| Crystal | Symmetry | System | Functional | Remark | Result |
|---|---|---|---|---|---|
| SrAl2ZrO6 | R32 | - | QSGW+BSE | - | binding energy of the lowest direct exciton 0.724 eV; energy of the lowest bright exciton 5.711 eV; refractive index at 589 nm with excitons 2.002 |
| scandium indium aluminum nitride Sc<sub>2</sub>In<sub>2</sub>AlN<sub>5</sub> | R3m | - | DFT (PBEsol) | - | volume 11.2 Å³ per atom |
| As<sub>2</sub>CK<sub>2</sub> | I4/mmm | - | DFT (PBEsol) | - | median energy of the optical transitions 2.585 eV |
| TaCoNi intermetallic | Cmcm | - | HISS | without LO-TO splitting | highest zone-center phonon 338 cm⁻¹ |
| Mo3S2Se4 | P3m1 | - | HSE06+D3(BJ) | - | calculated band gap 0.93 eV |
| B<sub>2</sub>F<sub>2</sub>O<sub>3</sub>Sr | P31m | - | DFT-LDA | - | electron effective mass 0.51 electron masses |
| Ni<sub>5</sub>In<sub>3</sub> intermetallic | Cmmm | -0.8% biaxial strain in the (010) plane | DFT (PBEsol) | - | calculated band gap 0.00 eV |
| Cu2MnGa | Fm-3m | spins parallel | DFT (PBEsol) | doubtful | magnetic moment 0.82 μB per atom |